Calculated properties

PBE run on PtNi in Pm-3m finished: average DOS within approximately ±0.2 eV of the Fermi level = 1.728 states/eV per atom, average vF = 3.130 10⁵ m/s, relative energy vs. the P2 polymorph = 48.19 meV per atom